Calculated properties

CsRbTc2F12 in No. 166 by DFT-r2SCAN -> CsTcF6–RbTcF6 mixing energy (R-3m endmembers as reference) 1.506 meV atom⁻¹
YAg2Si2 in No. 139, Sr substitutional on Y, 1 of 5 replaced by r2SCAN+rVV10 -> density of electronic states g(E) within roughly 0.4 eV on either side of the Fermi level 0.224 states/eV per atom
V3PO7 in No. 160 by HISS -> highest spin moment of any atom 1.642 μB
Ba2OHI in No. 12 by MACE-MPA-0 (machine-learned potential) -> lowest ω_opt(Γ) (< 0 if imaginary) 37.35 cm⁻¹
monoclinic ScOF in No. 14, (010) face, 7.7 Å thick film by DFT-r2SCAN -> average nearest-neighbour interatomic distance 2.006 Å, distance between the top and bottom atomic planes of the slab 6.719 Å, minimum atomic pair distance r_min 1.873 Å
Mg3CdZn4S8 in P3m1, neutral Mg vacancy (site 2 of 3), 64-atom cell, from the pure elements by DFT-HSE06 (remark: doubtful: it includes the strain energy of another functional's geometry) -> energy of formation 6.47 eV
BaAlGe in P-6m2 by DFT (LDA) -> density of electronic states g(E) within roughly 0.4 eV on either side of the Fermi level 0.526 states/eV per atom
cubic PuAl3, neutral Pu-on-Al antisite defect, supercell of 32 atoms by DFT-r2SCAN (remark: not the ground state) -> density of electronic states g(E) within roughly 0.4 eV on either side of the Fermi level 0.902 states/eV per atom, spin polarization ratio near the Fermi energy 52.78 %, total magnetization of the cell 48.41 μB, highest spin moment of any atom 5.472 μB